Computed values

Compound, Space group, System, Theory, Remark, Surface energy per unit area [J/m2]
monoclinic AgMgF₄(0 0 1) surface, P2₁/c, thickness t = 10.8 Å, r2SCAN+SOC, doubtful: it includes the strain energy of another functional's geometry, 0.6
tetragonal ZnZr₅(1 1 0) surface, P4/mmm, thickness t = 4.5 Å, HSEsol, doubtful: it includes the strain energy of another functional's geometry, 1.6
ScZr3Ru4, R-3m, "(10-10) surface, 5.3 Å film", MACE-MPA-0 (machine-learned potential), -, 2.1
TiGeO4, C2/m, "(110) surface, 3.5 Å film", DFT-HSE06, -, 0.5
rhombohedral GaAg₂Ca₄(101̄1) surface, R3̄m, thickness t = 13.1 Å, DFT-r2SCAN, -, 0.7
monoclinic Zn₂IrMg₂(0 0 1) surface, C2/c, thickness t = 9.9 Å, r2SCAN+D3(BJ), -, 1.6
trigonal NiCo₂Fe₃(112̄0) surface, P3m1, thickness t = 6.1 Å, DFT-HSE06, not the ground state; doubtful: it includes the strain energy of another functional's geometry, 1.5
monoclinic PdCoY₄(0 0 1) surface, C2/c, thickness t = 5.1 Å, DFT (LDA), doubtful: it includes the strain energy of another functional's geometry, 1.2
tetragonal PbBaCl₄(1 0 1) surface, P4/mmm, thickness t = 16.3 Å, DFT-r2SCAN, -, 0.2
TaNb3C2, Pmn21, "(100) surface, 9.2 Å film", DFT-PBEsol, -, 3.5
monoclinic AgPdSr₂(0 1 0) surface, P2₁/m, thickness t = 9.2 Å, PET-OMat-S (machine-learned potential), -, 0.5
FePt5, P4/mmm, "(110) surface, 5.8 Å film", MEAM (force field), -, 2.4
Ni3P, Cmcm, "(001) surface, 9.9 Å film", DFT-PBEsol, -, 2.3
Zr3FeAl3Si2, P-62m, "(10-10) surface, 22.8 Å film", HISS, doubtful: it includes the strain energy of another functional's geometry, 1.6
orthorhombic Ni₂La₃Ge₂(0 1 0) surface, Immm, thickness t = 8.6 Å, DFT-PBEsol, -, 1.2
tetragonal TlNa₂PS₄(1 0 0) surface, I4̄2m, thickness t = 7.0 Å, PET-OMat-S (machine-learned potential), -, 0.2
tetragonal ordered CoGe₀.₂Si₀.₈(1 1 0) surface, P4/m, thickness t = 18.1 Å, DFT-r2SCAN, -, 0.6
orthorhombic CrTi₅(1 0 0) surface, Cmmm, thickness t = 4.5 Å, MACE-MPA-0 (machine-learned potential), -, 1.5
cubic In₂Pd(1 1 1) surface, Fm3̄m, thickness t = 18.3 Å, DFT (LDA), doubtful: it includes the strain energy of another functional's geometry, 0.9
trigonal ordered Mg₀.₂₅Cd₀.₂₅Zn₀.₅Te(112̄0) surface, P3m1, thickness t = 11.0 Å, DFT-PBEsol, -, 0.3
tetragonal SnIn₂Ti₅(1 0 0) surface, I4/mmm, thickness t = 8.3 Å, SevenNet-0 (machine-learned potential), -, 1.3
orthorhombic Sr₃SeTe₂(0 0 1) surface, Immm, thickness t = 6.9 Å, DFT-HSE06, -, 0.6
rhombohedral Zn₂Co₃Ge₂(0001) surface, R3̄m, thickness t = 12.9 Å, MACE-MPA-0 (machine-learned potential), -, 1.4
1T-PdSe2, P-3m1, "(11-20) surface, 9.4 Å film", HISS, doubtful: it includes the strain energy of another functional's geometry, 0.5